Simulation summary

Calculations on the (001) face of cubic ReSTe (F-43m, cubic) (10.0 Å film) with PET-OMat-S (machine-learned potential) yield a surface energy of 0.56 J/m2.
With LDA, we obtain for the (0001) face of quartz (SiO2) (P3221, trigonal) (5.5 Å film) (remark: doubtful: it includes the strain energy of another functional's geometry) a surface energy of 2.54 J/m2. As measured, SiO2 (quartz, P3121) has a mean surface energy of 0.78 J/m² (powder).
Calculations on a v_{Se}^0 center in tetragonal Zn3SeTe2 (I-4m2, tetragonal) (30-atom cell) with GGA-PBEsol yield a mean outward shift of the defect site's first shell of neighbours of 0.032 Å and a largest shift of a host atom of 0.770 Å.
With r²SCAN, we obtain for a (111)-oriented film of SrF2 (about 10 Å thick, with H for the outermost F) an electron affinity of 0.95 eV.